DFT results

compound; symmetry; case; lab value; method; remark; result
triclinic La2W2O9; -; -; -; r²SCAN0; -; "computed largest energy gap near the Fermi level 5.677 eV; computed E_gap (HOMO-LUMO) 5.677 eV"
scheelite-type ZrGeO4; -; -; -; HSEsol; -; "computed largest energy gap near the Fermi level 5.879 eV; computed E_gap (HOMO-LUMO) 5.879 eV"
PbB2ZrO6; R-3; -; -; HSEsol; -; "computed largest energy gap near the Fermi level 5.426 eV; computed E_gap (HOMO-LUMO) 5.426 eV"
monoclinic indium aluminum nitride InAlN2; Cm; Zn_Al defect (site 2 of 3), 1 out of 8; Al0.5In0.5N (alloy, wurtzite, P63mc): optical gap 2.56 eV (film, sputtered on sapphire, degenerate n-type 10^20-10^21 cm-3, Burstein-Moss shifted); DFT-PBEsol; -; "computed largest energy gap near the Fermi level 1.095 eV; computed E_gap (HOMO-LUMO) 0.000 eV"
cubic palladium thallium fluoride PdTl2F6; Fm-3m; In_Tl defect, 1 out of 8; -; r²SCAN0; -; "computed largest energy gap near the Fermi level 2.965 eV; computed E_gap (HOMO-LUMO) 2.965 eV"
In3Ga4AlN8; R3m; Pb substituting for In (site 2 of 3), 1 in 9; -; r²SCANh; doubtful; "computed largest energy gap near the Fermi level 0.460 eV; M_tot per cell 0.500 μB; largest on-site spin moment 0.159 μB"
cotunnite HfO2; Pnma; Ni_Hf defect, 1 out of 8; undoped HfO2 (phase not stated): band gap 5.8 eV (approximate); DSH; doubtful; computed largest energy gap near the Fermi level 3.278 eV
AuSnInSe3; Cmcm; Pb substituting for Sn, 1 in 6; -; DFT (LDA); -; "computed largest energy gap near the Fermi level 0.315 eV; computed E_gap (HOMO-LUMO) 0.315 eV"